Q: What does r2SCAN give for intermetallic Sr₂CuZnGa₂ (space group Ibam, #72)?
A: The reflectance at a wavelength of 450 nm is 59 %, the reflectance at a wavelength of 550 nm is 60 %, the reflectance at a wavelength of 633 nm is 61 % and the reflectance at a wavelength of 650 nm is 61 %.

Task: estimate the r2SCAN result for LuCoIr₂B₂ (lutetium cobalt iridium boride) (space group Cmmm, #65).
Answer: reflectance at a wavelength of 450 nm 44 %, reflectance at a wavelength of 550 nm 52 %, reflectance at a wavelength of 633 nm 54 % and reflectance at a wavelength of 650 nm 55 %

Q: What does r2SCAN+rVV10 give for Y6Bi5Sb (space group C2/m)?
A: The reflectance at a wavelength of 450 nm is 41 %, the reflectance at a wavelength of 550 nm is 41 %, the reflectance at a wavelength of 633 nm is 41 % and the reflectance at a wavelength of 650 nm is 41 %.

Q: What does r2SCAN give for CaRh6Si4 (space group P-6m2)?
A: The reflectance at a wavelength of 450 nm is 49 %, the reflectance at a wavelength of 550 nm is 54 %, the reflectance at a wavelength of 633 nm is 53 % and the reflectance at a wavelength of 650 nm is 53 %.

Task: estimate the r2SCAN result for AgPdO₅As (space group C2/c, #15).
Answer: reflectance at a wavelength of 450 nm 19 %, reflectance at a wavelength of 550 nm 25 %, reflectance at a wavelength of 633 nm 33 % and reflectance at a wavelength of 650 nm 35 %

Q: What does r2SCAN give for intermetallic ZrWMo₁₄ (space group Cmmm, #65)?
A: The reflectance at a wavelength of 450 nm is 60 %, the reflectance at a wavelength of 550 nm is 60 %, the reflectance at a wavelength of 633 nm is 61 % and the reflectance at a wavelength of 650 nm is 61 %.

Q: What does r2SCAN give for L21 InAu₂Dy?
A: The reflectance at a wavelength of 450 nm is 52 %, the reflectance at a wavelength of 550 nm is 76 %, the reflectance at a wavelength of 633 nm is 80 % and the reflectance at a wavelength of 650 nm is 81 %.

Task: estimate the r2SCAN result for Au5Ge2Sb2 (space group C2/m).
Answer: reflectance at a wavelength of 450 nm 58 %, reflectance at a wavelength of 550 nm 61 %, reflectance at a wavelength of 633 nm 61 % and reflectance at a wavelength of 650 nm 61 %

Q: What does r2SCAN give for NpNi2Si2 (space group I4/mmm)?
A: The reflectance at a wavelength of 450 nm is 40 %, the reflectance at a wavelength of 550 nm is 43 %, the reflectance at a wavelength of 633 nm is 45 % and the reflectance at a wavelength of 650 nm is 45 %.

Q: What does r2SCAN give for Nb₂FeSi₃ (niobium iron silicide) (space group P6₃/mmc, #194)?
A: The reflectance at a wavelength of 450 nm is 58 %, the reflectance at a wavelength of 550 nm is 51 %, the reflectance at a wavelength of 633 nm is 54 % and the reflectance at a wavelength of 650 nm is 54 %.

Q: What does r2SCAN give for intermetallic TaAu₃Zn₂ (space group P4/mmm, #123)?
A: The reflectance at a wavelength of 450 nm is 46 %, the reflectance at a wavelength of 550 nm is 49 %, the reflectance at a wavelength of 633 nm is 63 % and the reflectance at a wavelength of 650 nm is 67 %.

Q: What does r2SCAN give for LaIrSi2 (space group R-3m)?
A: The reflectance at a wavelength of 450 nm is 38 %, the reflectance at a wavelength of 550 nm is 39 %, the reflectance at a wavelength of 633 nm is 42 % and the reflectance at a wavelength of 650 nm is 43 %.